## ordered Sb2SeS0.5Te1.5 (Cm)
PBEsol results
unit-cell edge length a: 18.32 Å
length of lattice vector b: 4.170 Å
c lattice constant: 7.414 Å
crystallographic density Dx: 6.280 g/cm3
nearest-neighbor distance averaged over all atoms: 2.751 Å
conventional-cell β: 98.24 °